Computed values

* amorphous In-Ga oxide (In:Ga = 3:1), In atom (bonded to 5 O and 1 H; to 6 O without the defect; 2.07 Å from the defect) at an O vacancy holding two H (charge 0; as two H on metals; the missing O was bonded to 2 In and 2 Ga; nearest metals Ga at 2.1 Å, In at 2.1 Å, Ga at 2.2 Å, In at 2.5 Å and Ga at 3.3 Å): r²SCAN (remark: not checked against measurements; a learned potential made the glass; with the core hole its sign may differ) initial-state In 1s core-level binding energy shift relative to the In average in the defect-free film 0.18 eV, initial-state In 1s core-level shift (CLS) from the same atom's binding energy in the pristine structure 0.14 eV
* I loss from Ta(NH2)I3* to give Ta(NH2)I2* and I* on the N-terminated (10-11) facet of epsilon-TaN: harmonic transition-state theory on r2SCAN+rVV10//rev-vdW-DF2 (remark: the same calculation in rev-vdW-DF2 missed its lab check on barriers; further bonds break past the saddle) log10 of the forward rate coefficient in s⁻¹ at 200 °C 12.0, log10 of the forward rate coefficient in s⁻¹ at 300 °C 12.0, log10 of the forward rate coefficient in s⁻¹ at 400 °C 12.0, log10 of the reverse rate coefficient in s⁻¹ per surface site at 300 °C, for unit coverages of the reacting species 7.1
* the reaction AlHF* → AlF* + H* on Rh(111): RPBE//rev-vdW-DF2 (remark: this method puts whole depositions too far uphill; a bond is so stretched that an adsorbate may be little more than its pieces) ΔE_rxn (species adsorbed separately) -0.06 eV
* dissociation of adsorbed AlHCl2 into adsorbed AlCl2 and H on the Al/Ir-terminated IrAl(110) surface: RPBE//rev-vdW-DF2 (remark: this method puts whole depositions too far uphill; a bond is so stretched that an adsorbate may be little more than its pieces) ΔE_rxn (species adsorbed separately) 0.02 eV
* α-AlF3(01-12) at its sixfold-coordinated site, ligand transfer F* + Si(CH3)4 → CH3* + SiF(CH3)3, which hands CH3 to a top Al atom (originally bonded to 6 F), 1.92 nm² cell: rev-vdW-DF2//r2SCAN+rVV10 (remark: r2SCAN+rVV10 missed its lab check on barriers; a lower path may exist) activation energy from the adsorbed state 2.23 eV, ΔETS (relative to the separated reactants) 1.49 eV, reverse reaction barrier with the products still adsorbed 1.11 eV
* short-circuited Al(111)/wurtzite AlN(0001)/Al(111) capacitor, 8 cation planes thick, fcc Al strained to fit the film, abrupt single-domain model, polarized from bottom to top, with one N moved from the film's outermost layer into the electrode at the bottom interface, one per 58 Å², neutral cell, planes counted from the interface that the polarization points away from: r2SCAN+rVV10 (remark: not checked against measurements; an electrode reconstructed) layer-resolved density of states at EF for cation layer 7 0.0041 per eV per cation, layer-resolved density of states at EF for cation layer 8 0.028 per eV per cation
* gaseous GeMe3(CH2tBu), name: trimethyl(neopentyl)germane: ωB97X-D3(BJ) zero-point energy 7.116 eV
* HfAl (Cmcm), off-center C on Al's site: r²SCAN Ω_rel (supercell size: 192 sites) -4.9 Å^3, separation between the defect atom and its nearest Hf neighbour 2.23 Å, off-center displacement of the C defect atom 0.84 Å